Computed values

r²SCAN run on Mn_Si substitution at the CSL Σ5 (310)[001] symmetric tilt boundary in CaF2-structured NiSi2, preferred segregation site, areal solute density 1/0.92 nm⁻² finished: shortest Mn-Ni distance from the solute = 2.48 Å, shortest Mn-Si distance from the solute = 2.53 Å, Bader charge of the Mn solute = 0.78 e, Hirshfeld magnetic moment of the Mn solute = 3.78 μB, Voronoi volume of the Mn solute = 16.4 Å³